Computed values

Formula	Case	Functional	Remark	Result
Si vacancy near the interface of SiO2 on Si(001) under 1.5% biaxial compression	7.7 Å into the Si from interface 1, at a site bonded to 4 Si	HISS	one site in one model; the same calculation in HSE06 missed its lab check	ε(+1/0) − E_VBM, Si 0.22 eV; ε(0/-1) − E_VBM, Si 0.86 eV; ε(-1/-2) − E_VBM, Si 1.05 eV
Si4O5N2/Si(001)	Si dangling bond (backed by three Si, a centre of the Pb family) with added S near the interface, 0.9 Å into the Si from interface 1	r2SCAN meta-GGA	one site in one model; a lower structure may be missing; the passivant also bonds to other atoms; a nearby site is lower; a lower state of another sort isn't counted; includes a wider rearrangement of the stack; the same calculation in HSE06 missed its lab check	ε(+1/-1) − E_VBM, Si 0.70 eV
threefold-coordinated Si atom bonded to two Si and one O, close to the Al2O3/Si(001) interface	0.6 Å into the Si from interface 2, the lower (001) face of Si against Al2O3	HISS	one site in one model; the same calculation in HSE06 failed its lab check	ε(+1/0) − E_VBM, Si 0.41 eV; ε(0/-1) − E_VBM, Si 0.78 eV
an O vacancy near the interface of HfO2/SiO2 on Si(001)	2.7 Å into the amorphous SiO2 from interface 2, the first interface of SiO2 with HfO2, at a site bonded to 2 Si	HISS	one site in one model; not converged with the cell's size; the same calculation in HSE06 missed its lab check	ε(+2/0) − E_VBM, Si 0.15 eV
an O vacancy near the interface of Hf0.5Zr0.5O2/SiO2 on Si(001)	2.8 Å into the amorphous Hf0.5Zr0.5O2 from interface 3, the second interface of SiO2 with Hf0.5Zr0.5O2, at a site bonded to 1 Hf + 3 Zr	HISS	one site in one model; a metastable level in HSE06; the same calculation in HSE06 missed its lab check	ε(+1/0) − E_VBM, Si 0.49 eV
an O vacancy near the interface of HfO2 on Si(001)	6.6 Å into the amorphous HfO2 from interface 2, the lower (001) face of Si against HfO2, at a site bonded to 3 Hf	r2SCAN meta-GGA	one site in one model; one charge is only metastable; a lower structure may be missing; the same calculation in HSE06 missed its lab check	ε(+2/+1) − E_VBM, Si 1.07 eV; ε(+2/0) − E_VBM, Si 1.01 eV
interstitial H near the Si(001)/Si3N4 interface	2.1 Å into the Si from interface 1, bonded to 1 Si at charge +1, bonded to 1 Si at charge -1	TASK	one site in one model; one charge is only metastable; the same calculation in HSE06 missed its lab check	ε(0/-1) − E_VBM, Si 1.20 eV
near-interfacial N-DB (backed by 2 Si, H added) in the Si2N2O/Si(001) stack	0.4 Å into the amorphous Si2N2O from interface 1	HSE06 hybrid DFT	one site in one model; one charge is only metastable; a lower structure may be missing; this method missed its lab check	ε(+1/0) − E_VBM, Si -0.53 eV